Simulation summary

r²SCAN gives a dilute Si solute in La5Ir2 (C2/c) (remark: it replaces Ir; with a chemical potential of -2.08 eV for the replaced atom) a dissolution energy from the elemental solute of -1.47 eV.